DFT results

compound & symmetry & system & theory & remark & result \\
\hline
tetragonal FePt$_2$Ni & P4/mmm & Al at the Ni position (Al$_{Ni}$), sublattice concentration 1/8 & DFT-HSE06 & doubtful: the run may have ended in a false, metastable or unconverged electronic or spin state & electronic density of states near the Fermi level (within about 0.4 eV) 0.290 states/eV per atom; spin polarization near the Fermi level -37.93 %; net magnetic moment of the simulation cell (spin only) 42.52 μ_B; largest local spin magnetic moment μ$_{spin}$ 3.700 μ_B \\
monoclinic ordered Hf$_{0.5}$Zr$_{0.5}$Se$_{0.5}$S$_{0.5}$Te & C2/m & - & rev-vdW-DF2 & - & electronic density of states near the Fermi level (within about 0.4 eV) 0.291 states/eV per atom; mixing enthalpy with respect to P$\bar{3}$m1 HfZrSe$_2$Te$_2$ and P$\bar{3}$m1 HfZrS$_2$Te$_2$ 1.061 meV atom⁻¹ \\
tetragonal Sc$_2$Rh$_4$ZnGa & P4/mmm & neutral Rh antisite on the Sc site (Rh$_{Sc}$) (site 1 of 2), 32-atom supercell & DFT-PBEsol & - & electronic density of states near the Fermi level (within about 0.4 eV) 0.425 states/eV per atom \\
trigonal La$_3$Al$_4$Si$_6$ & P$\bar{3}$m1 & - & r2SCAN+SOC & - & electronic density of states near the Fermi level (within about 0.4 eV) 0.329 states/eV per atom \\
monoclinic FeCo$_3$B$_4$ & Pm & - & DFT (LDA) & - & electronic density of states near the Fermi level (within about 0.4 eV) 0.710 states/eV per atom; spin polarization near the Fermi level -23.51 %; largest local spin magnetic moment μ$_{spin}$ 0.824 μ_B \\
La2AgBi & P4/mmm & - & DFT (LDA) & - & electronic density of states near the Fermi level (within about 0.4 eV) 0.837 states/eV per atom \\
cubic RuPd$_7$ & Fm$\bar{3}$m & Mo at the Ru position (Mo$_{Ru}$), sublattice concentration 1/4 & DFT (LDA) & doubtful & electronic density of states near the Fermi level (within about 0.4 eV) 1.527 states/eV per atom \\
hexagonal IrCo$_{11}$ & P$\bar{6}$m2 & Rh at the Co position (Rh$_{Co}$) (site 3 of 6), with 3.03% rhodium & DFT-PBEsol & - & electronic density of states near the Fermi level (within about 0.4 eV) 1.073 states/eV per atom; spin polarization near the Fermi level -30.98 %; net magnetic moment of the simulation cell (spin only) 52.08 μ_B; largest local spin magnetic moment μ$_{spin}$ 1.690 μ_B \\
L10 NiMn & P4/mmm & - & r2SCAN+rVV10 & - & electronic density of states near the Fermi level (within about 0.4 eV) 0.501 states/eV per atom; spin polarization near the Fermi level -38.47 %; largest local spin magnetic moment μ$_{spin}$ 3.845 μ_B; m$_L$ (most magnetic element) 0.007 μ_B \\
tetragonal VWGeSi$_3$ & P4mm & Sb at the Ge position (Sb$_{Ge}$), sublattice concentration 1/4 & r2SCAN+rVV10 & - & electronic density of states near the Fermi level (within about 0.4 eV) 0.287 states/eV per atom \\
tetragonal YPt$_2$Ge$_2$ & P4/nmm & - & DFT-PBEsol & - & electronic density of states near the Fermi level (within about 0.4 eV) 0.514 states/eV per atom \\
trigonal Pt$_4$Cu$_2$Al$_9$ & P3m1 & neutral missing Pt atom (v$_{Pt}$) (site 3 of 4), 45-atom supercell & DFT-PBEsol & - & electronic density of states near the Fermi level (within about 0.4 eV) 0.222 states/eV per atom \\